First-principles data

Q: What does r2SCAN0 give for celestine (strontium sulfate) [Pnma] (remark: of the electrons alone, at long wavelengths)?
A: The refractive index is 1.60 and the birefringence is 0.00966.
As measured, it has a refractive index of 1.63 (celestite, at 589 nm) and a size of the birefringence of 0.009 (celestine, at 589 nm, gamma minus alpha).

Task: estimate the HSEsol result for rock-salt silver bromide (remark: of the electrons alone, at long wavelengths).
Answer: refractive index 2.27 and birefringence 0.000
Experiment gives it a refractive index of 2.252 (bromargyrite, at 589 nm).